Relaxed structures from a DFT study of interstitial H at the Si core of the 90° Shockley partial in SiC (F-43m)

They can include metastable forms and reference structures, such as a clean host or a free molecule. Learned potentials proposed many of the starting structures, and made any amorphous part.

The defect in the dipole's cell (C288HSi288, charge +2, net moment 1 μB), relaxed in r2SCAN:
577
Lattice="15.0888 -15.1411 0.0158 16.9147 15.1411 -0.0209 0 0 12.3218" pbc="T T T"
C 8.442 -7.881 0.015
C 13.823 -7.882 0.007
Si 15.607 -7.253 0.007
C 15.645 -5.363 0.007
C 20.928 -5.383 0.008
Si 22.701 -4.785 0.024
Si 6.598 -4.704 0.006
Si 12.091 -4.718 0.005
Si 17.433 -4.734 0.005
C 22.753 -2.902 0.025
C 27.845 -2.916 0.006
C 12.192 -2.822 0.008
C 17.538 -2.845 0.003
Si 2.869 -2.204 0.005
Si 14.036 -2.199 0.008
C 2.61 -0.313 0.023
C 14.287 -0.313 0.015
Si 16.096 0.325 -0.002
C 16.278 2.212 0.002
C 27.268 2.158 0.003
C 11.074 2.35 -0.001
Si 18.083 2.843 -0.004
Si 29.04 2.831 -0.009
Si 12.834 2.905 0.004
C 18.154 4.734 0.001
C 23.549 4.682 0.027
C 12.868 4.766 0.008
Si 25.351 5.328 0.003
Si 9.348 5.396 -0.008
Si 14.634 5.381 0.004
Si 19.951 5.353 0.004
C 9.341 7.243 0
C 14.636 7.256 0.006
C 19.967 7.253 0.001
Si 11.106 7.856 0.021
Si 16.401 7.888 -0.001
Si 21.755 7.883 0.005
C 11.081 9.715 0.048
C 16.363 9.775 -0.006
C 21.731 9.79 -0.007
Si 12.827 10.357 0.005
Si 18.125 10.406 -0.01
Si 10.927 0.509 0.144
Si 23.544 2.755 0.064
Si 24.523 -2.323 0.17
C 25.057 -0.5 0.605
Si 8.807 0.52 1.182
C 26.59 -0.493 1.314
C 13.052 -12.934 1.544
Si 14.809 -12.292 1.546
C 14.738 -10.405 1.547
C 20.034 -10.369 1.533
Si 16.502 -9.767 1.546
C 11.129 -7.885 1.547
C 16.491 -7.884 1.546
C 21.778 -7.884 1.542
Si 12.929 -7.254 1.548
Si 18.261 -7.249 1.546
C 12.966 -5.351 1.55
C 18.293 -5.37 1.545
C 7.548 -5.298 1.544
Si 20.068 -4.753 1.548
Si 9.366 -4.669 1.513
Si 14.773 -4.73 1.549
C 20.15 -2.871 1.541
C 3.824 -2.815 1.549
C 9.402 -2.727 1.462
Si 11.335 -2.159 1.534
Si 16.699 -2.205 1.542
C 22.172 -0.383 1.489
C 16.936 -0.319 1.53
Si 18.764 0.311 1.5
Si 30.168 0.313 1.507
Si 3.458 0.35 1.546
C 3.263 2.231 1.528
C 13.644 2.221 1.546
C 18.961 2.199 1.53
C 8.453 2.325 1.472
Si 20.797 2.803 1.534
Si 4.98 2.912 1.507
Si 15.43 2.852 1.544
Si 10.209 2.961 1.529
C 15.495 4.737 1.544
C 20.847 4.709 1.542
C 26.243 4.667 1.537
C 10.221 4.8 1.542
Si 6.698 5.407 1.514
Si 11.995 5.388 1.547
Si 17.277 5.368 1.542
C 17.29 7.259 1.54
C 22.667 7.252 1.547
Si 13.75 7.876 1.548
Si 19.071 7.888 1.539
C 13.714 9.75 1.548
C 19.04 9.787 1.533
Si 15.462 10.395 1.535
Si 20.818 10.423 1.532
C 15.371 12.281 1.521
Si 17.106 12.928 1.519
C 16.888 14.821 1.513
Si 11.129 -9.804 1.55
Si 23.548 -7.289 1.553
Si 7.544 -7.238 1.556
C 23.543 -5.445 1.561
Si 25.292 -4.836 1.626
C 14.879 -2.837 1.552
Si 21.925 -2.272 1.554
Si 26.964 -2.329 1.554
Si 5.605 -2.163 1.556
C 5.339 -0.266 1.576
C 11.73 -0.297 1.605
Si 13.498 0.334 1.569
Si 26.267 2.726 1.55
Si 22.654 5.325 1.566
C 11.989 7.246 1.558
C 25.263 -2.994 1.715
C 24.384 2.107 1.655
Si 23.92 0.232 1.869
C 9.021 -0.267 2.921
Si 8.574 -2.124 3.033
C 29.276 -0.336 3.006
Si 21.342 0.268 3.019
Si 27.398 0.265 2.96
Si 7.592 2.955 3.018
C 15.717 -12.925 3.084
Si 17.459 -12.278 3.086
C 12.05 -10.421 3.087
C 17.396 -10.4 3.085
Si 13.831 -9.78 3.086
Si 19.147 -9.756 3.082
C 8.441 -7.884 3.094
C 13.823 -7.886 3.086
C 19.133 -7.889 3.084
Si 15.607 -7.255 3.086
Si 20.896 -7.271 3.084
Si 10.235 -7.235 3.084
C 15.646 -5.366 3.086
C 20.904 -5.418 3.087
C 10.255 -5.301 3.074
Si 22.67 -4.844 3.094
Si 6.648 -4.655 3.089
Si 12.082 -4.707 3.089
Si 17.433 -4.735 3.085
C 22.676 -3.02 3.09
C 27.848 -2.903 3.101
C 12.161 -2.805 3.1
C 17.536 -2.849 3.082
C 6.64 -2.68 3.084
Si 2.865 -2.204 3.081
Si 14.027 -2.194 3.094
Si 19.328 -2.224 3.079
C 2.633 -0.308 3.075
C 14.291 -0.309 3.114
C 19.547 -0.337 3.058
Si 0.815 0.326 3.063
Si 16.108 0.324 3.087
Si 10.861 0.367 3.107
Si 5.954 0.504 3.149
C 11.01 2.245 3.067
C 16.285 2.212 3.08
C 21.659 2.156 3.096
C 27.243 2.164 3.062
C 5.839 2.335 3.062
Si 18.09 2.841 3.075
Si 29.029 2.82 3.057
Si 12.797 2.862 3.081
C 12.846 4.738 3.087
C 18.159 4.735 3.079
C 23.546 4.681 3.127
C 7.582 4.797 3.05
Si 25.351 5.325 3.085
Si 9.347 5.407 3.078
Si 14.623 5.366 3.084
Si 19.957 5.355 3.082
C 14.629 7.246 3.086
C 9.338 7.253 3.086
C 19.976 7.263 3.079
Si 11.109 7.851 3.104
Si 16.397 7.883 3.08
Si 21.77 7.898 3.083
C 11.091 9.7 3.13
C 16.36 9.771 3.075
C 21.761 9.826 3.072
Si 12.827 10.36 3.094
Si 18.123 10.404 3.071
C 18.027 12.297 3.06
Si 14.463 12.917 3.053
Si 23.533 2.756 3.185
Si 24.357 -2.347 3.268
C 23.844 -0.514 3.732
C 22.305 -0.503 4.405
Si 8.172 0.527 4.35
C 26.733 -0.38 4.546
C 13.037 -12.937 4.618
Si 14.803 -12.297 4.622
C 14.734 -10.408 4.626
C 20.035 -10.368 4.628
Si 11.147 -9.781 4.628
Si 16.499 -9.77 4.625
C 11.139 -7.872 4.623
C 16.488 -7.887 4.626
C 21.78 -7.881 4.625
Si 18.258 -7.253 4.624
Si 23.548 -7.279 4.641
Si 7.543 -7.239 4.636
Si 12.934 -7.249 4.625
C 12.971 -5.351 4.623
C 18.288 -5.377 4.626
C 23.545 -5.429 4.647
C 7.548 -5.303 4.631
Si 20.062 -4.767 4.626
Si 9.362 -4.671 4.625
Si 14.776 -4.731 4.626
C 20.136 -2.895 4.623
C 3.812 -2.828 4.617
C 14.885 -2.841 4.626
C 9.394 -2.731 4.625
Si 21.908 -2.329 4.613
Si 26.959 -2.272 4.631
Si 5.584 -2.17 4.617
Si 16.701 -2.205 4.623
C 5.217 -0.286 4.649
C 16.939 -0.32 4.622
Si 13.444 0.344 4.649
Si 18.745 0.314 4.603
Si 30.145 0.31 4.563
Si 3.419 0.351 4.62
C 3.261 2.233 4.613
C 13.635 2.223 4.624
C 18.949 2.204 4.618
C 8.439 2.323 4.568
Si 15.429 2.85 4.619
Si 20.777 2.818 4.621
Si 26.338 2.806 4.635
Si 4.981 2.914 4.623
Si 10.209 2.917 4.608
C 15.493 4.736 4.623
C 20.84 4.719 4.627
C 26.279 4.712 4.62
C 10.215 4.771 4.615
Si 22.647 5.337 4.648
Si 6.7 5.406 4.6
Si 11.989 5.377 4.63
Si 17.277 5.365 4.62
C 11.987 7.237 4.64
C 17.29 7.256 4.62
C 22.664 7.258 4.629
Si 13.749 7.869 4.628
Si 19.07 7.884 4.619
C 13.716 9.742 4.627
C 19.038 9.781 4.611
Si 15.461 10.396 4.614
Si 20.815 10.415 4.611
C 15.369 12.286 4.599
Si 17.106 12.93 4.596
C 16.886 14.823 4.572
Si 25.301 -4.824 4.685
C 25.278 -2.974 4.74
Si 11.294 -2.16 4.654
C 11.561 -0.269 4.697
C 24.557 2.141 4.74
Si 24.987 0.259 4.953
C 7.815 -0.286 6.012
Si 21.515 0.259 6.049
Si 8.321 -2.153 6.108
C 19.634 -0.339 6.104
C 29.361 -0.339 6.121
Si 0.798 0.326 6.144
Si 27.565 0.264 6.079
C 21.691 2.157 6.138
C 5.876 2.257 6.147
Si 7.588 2.946 6.121
C 7.58 4.79 6.136
C 18.03 12.298 6.14
Si 14.469 12.908 6.14
C 15.709 -12.925 6.162
Si 17.45 -12.277 6.164
C 12.053 -10.413 6.169
C 17.395 -10.396 6.165
Si 13.833 -9.776 6.168
Si 19.145 -9.74 6.162
C 8.442 -7.881 6.176
C 13.823 -7.882 6.167
C 19.139 -7.872 6.165
Si 15.607 -7.252 6.167
Si 20.907 -7.254 6.166
Si 10.24 -7.243 6.165
C 15.645 -5.363 6.168
C 20.928 -5.384 6.17
C 10.271 -5.325 6.153
Si 22.701 -4.785 6.185
Si 6.599 -4.706 6.17
Si 12.091 -4.718 6.163
Si 17.433 -4.734 6.166
C 22.753 -2.902 6.186
C 27.845 -2.916 6.167
C 6.524 -2.805 6.163
C 12.194 -2.823 6.162
C 17.538 -2.845 6.164
Si 2.871 -2.207 6.162
Si 14.038 -2.198 6.165
Si 19.339 -2.221 6.155
C 2.618 -0.313 6.157
C 14.295 -0.314 6.163
Si 16.1 0.324 6.152
Si 6.044 0.373 6.177
C 16.279 2.212 6.16
C 27.268 2.158 6.164
C 11.073 2.347 6.16
Si 18.084 2.843 6.156
Si 23.544 2.755 6.225
Si 29.04 2.831 6.151
Si 12.833 2.904 6.165
C 18.154 4.734 6.162
C 23.549 4.682 6.188
C 12.868 4.766 6.17
Si 25.351 5.329 6.164
Si 9.347 5.395 6.154
Si 14.634 5.381 6.165
Si 19.951 5.353 6.165
C 9.34 7.243 6.161
C 14.636 7.256 6.167
C 19.967 7.253 6.162
Si 11.106 7.856 6.183
Si 16.401 7.888 6.16
Si 21.755 7.882 6.166
C 11.081 9.715 6.209
C 16.363 9.775 6.155
C 21.73 9.788 6.155
Si 12.827 10.356 6.166
Si 18.125 10.405 6.151
Si 24.523 -2.323 6.331
Si 10.929 0.505 6.301
C 25.057 -0.5 6.766
Si 8.83 0.511 7.357
C 26.59 -0.493 7.475
C 9.412 -2.727 7.617
C 8.455 2.315 7.638
C 13.052 -12.934 7.703
Si 14.809 -12.292 7.706
C 14.738 -10.405 7.707
C 20.03 -10.368 7.694
Si 11.129 -9.804 7.711
Si 16.501 -9.767 7.706
C 11.13 -7.885 7.707
C 16.491 -7.884 7.706
C 21.777 -7.887 7.705
Si 12.929 -7.254 7.709
Si 23.547 -7.291 7.714
Si 7.544 -7.236 7.719
Si 18.26 -7.249 7.706
C 12.966 -5.35 7.71
C 18.292 -5.37 7.706
C 23.542 -5.446 7.722
C 7.55 -5.295 7.707
Si 20.068 -4.753 7.709
Si 9.368 -4.667 7.672
Si 14.773 -4.729 7.709
C 20.15 -2.87 7.703
C 3.818 -2.82 7.711
C 14.878 -2.835 7.711
Si 21.925 -2.272 7.716
Si 26.964 -2.329 7.714
Si 5.595 -2.164 7.718
Si 11.347 -2.156 7.689
Si 16.699 -2.204 7.702
C 22.171 -0.383 7.651
C 5.273 -0.273 7.723
C 11.77 -0.3 7.745
C 16.935 -0.318 7.689
Si 3.423 0.347 7.693
Si 13.518 0.333 7.719
Si 18.764 0.311 7.66
Si 30.169 0.313 7.665
C 3.254 2.231 7.687
C 13.652 2.222 7.704
C 18.962 2.199 7.69
Si 26.267 2.727 7.711
Si 20.797 2.803 7.694
Si 4.971 2.916 7.668
Si 15.434 2.853 7.703
Si 10.212 2.955 7.693
C 15.497 4.738 7.705
C 20.847 4.709 7.703
C 26.244 4.667 7.698
C 10.221 4.796 7.704
Si 22.655 5.326 7.727
Si 6.696 5.403 7.676
Si 11.995 5.386 7.709
Si 17.278 5.368 7.702
C 11.989 7.245 7.719
C 17.291 7.259 7.702
C 22.667 7.253 7.708
Si 13.75 7.875 7.709
Si 19.07 7.887 7.7
C 13.714 9.75 7.709
C 19.039 9.785 7.694
Si 15.462 10.395 7.696
Si 20.815 10.421 7.693
C 15.371 12.281 7.681
Si 17.106 12.928 7.679
C 16.892 14.822 7.667
Si 25.292 -4.836 7.787
C 24.384 2.107 7.816
C 25.263 -2.995 7.876
Si 23.92 0.232 8.03
C 9.145 -0.277 9.089
Si 27.399 0.265 9.121
C 15.711 -12.925 9.245
Si 17.452 -12.279 9.249
C 12.05 -10.421 9.248
C 17.393 -10.4 9.246
Si 13.831 -9.781 9.247
Si 19.143 -9.754 9.243
C 13.823 -7.886 9.247
C 19.132 -7.888 9.245
Si 15.606 -7.254 9.247
Si 20.895 -7.271 9.245
Si 10.236 -7.234 9.245
C 15.645 -5.365 9.247
C 20.904 -5.418 9.248
C 10.257 -5.301 9.234
Si 12.083 -4.706 9.25
Si 17.432 -4.735 9.246
C 17.535 -2.848 9.244
C 6.646 -2.656 9.245
Si 2.859 -2.205 9.243
Si 19.327 -2.224 9.24
Si 8.61 -2.115 9.193
C 2.615 -0.306 9.237
C 19.546 -0.336 9.219
C 29.28 -0.336 9.167
Si 0.808 0.325 9.225
Si 16.111 0.326 9.249
Si 21.341 0.268 9.18
Si 10.919 0.352 9.249
C 11.025 2.24 9.226
C 16.287 2.213 9.241
C 27.243 2.164 9.223
C 5.822 2.337 9.228
Si 18.091 2.841 9.235
Si 29.029 2.82 9.218
Si 7.584 2.935 9.173
Si 12.806 2.863 9.24
C 12.849 4.738 9.247
C 18.16 4.735 9.24
C 7.578 4.783 9.214
Si 25.351 5.325 9.246
Si 9.343 5.401 9.238
Si 14.625 5.367 9.245
Si 19.958 5.356 9.243
C 9.336 7.249 9.246
C 14.63 7.246 9.247
C 19.978 7.265 9.24
Si 16.397 7.883 9.241
Si 21.771 7.9 9.244
C 16.359 9.77 9.236
C 21.763 9.831 9.233
Si 18.121 10.403 9.232
C 18.023 12.295 9.221
Si 14.463 12.916 9.214
C 8.442 -7.883 9.256
Si 22.67 -4.845 9.255
Si 6.651 -4.645 9.251
C 22.676 -3.02 9.251
C 27.848 -2.903 9.262
C 12.164 -2.803 9.261
Si 14.029 -2.191 9.255
C 14.297 -0.306 9.277
Si 5.771 0.516 9.295
C 21.659 2.156 9.257
Si 23.533 2.756 9.346
C 23.546 4.681 9.288
Si 11.108 7.849 9.265
C 11.09 9.699 9.291
Si 12.826 10.359 9.255
Si 24.357 -2.347 9.428
H 7.198 0.189 9.555
C 23.844 -0.514 9.893
C 22.305 -0.503 10.566
Si 8.368 0.514 10.567
C 26.734 -0.38 10.706
Si 30.146 0.31 10.727
C 8.443 2.315 10.726
C 16.886 14.824 10.739
C 13.037 -12.938 10.78
Si 14.801 -12.297 10.785
C 14.733 -10.408 10.788
C 20.029 -10.363 10.79
Si 11.148 -9.782 10.789
Si 16.499 -9.77 10.787
C 11.14 -7.872 10.784
C 16.488 -7.886 10.788
C 21.779 -7.883 10.785
Si 18.257 -7.253 10.786
Si 23.547 -7.28 10.801
Si 7.543 -7.238 10.796
Si 12.934 -7.248 10.786
C 18.287 -5.377 10.787
C 23.544 -5.429 10.807
C 7.549 -5.299 10.791
C 12.971 -5.35 10.785
Si 20.061 -4.766 10.786
Si 25.301 -4.825 10.845
Si 9.366 -4.673 10.787
Si 14.776 -4.73 10.787
C 20.136 -2.894 10.784
C 3.807 -2.829 10.778
C 14.884 -2.839 10.789
C 9.404 -2.737 10.79
Si 21.907 -2.329 10.773
Si 26.959 -2.272 10.792
Si 5.572 -2.156 10.777
Si 11.303 -2.159 10.818
Si 16.701 -2.204 10.785
C 5.16 -0.274 10.821
C 16.936 -0.319 10.786
Si 3.388 0.34 10.805
Si 13.453 0.346 10.816
Si 18.744 0.315 10.766
C 3.251 2.232 10.778
C 13.64 2.225 10.787
C 18.949 2.204 10.78
Si 20.777 2.818 10.782
Si 26.338 2.806 10.796
Si 4.968 2.923 10.785
Si 10.22 2.919 10.762
Si 15.431 2.85 10.781
C 15.495 4.736 10.784
C 20.84 4.72 10.788
C 26.279 4.712 10.781
C 10.216 4.77 10.774
Si 22.648 5.338 10.809
Si 6.697 5.404 10.759
Si 11.991 5.377 10.79
Si 17.278 5.366 10.781
C 11.987 7.237 10.801
C 17.29 7.256 10.781
C 22.664 7.259 10.789
Si 13.749 7.869 10.789
Si 19.07 7.884 10.78
C 13.715 9.742 10.788
C 19.037 9.781 10.772
Si 15.461 10.396 10.775
Si 20.813 10.416 10.771
C 15.368 12.286 10.76
Si 17.105 12.929 10.758
C 25.278 -2.975 10.901
C 11.583 -0.268 10.865
C 24.558 2.141 10.901
Si 24.988 0.259 11.114
C 7.824 -0.289 12.136
Si 21.515 0.259 12.21
Si 27.565 0.264 12.24
C 15.708 -12.926 12.327
Si 17.449 -12.277 12.329
C 12.053 -10.413 12.331
C 17.394 -10.396 12.328
Si 13.833 -9.776 12.33
Si 19.144 -9.739 12.325
C 19.138 -7.871 12.327
Si 20.907 -7.253 12.326
Si 10.24 -7.244 12.326
C 10.271 -5.326 12.316
C 6.524 -2.8 12.32
Si 8.325 -2.163 12.264
Si 19.339 -2.221 12.316
C 19.634 -0.339 12.265
C 29.36 -0.339 12.284
Si 0.796 0.324 12.319
Si 6.041 0.382 12.309
C 21.691 2.157 12.299
C 5.876 2.264 12.299
Si 7.586 2.95 12.28
C 7.581 4.792 12.293
C 18.029 12.298 12.302
Si 14.468 12.908 12.302
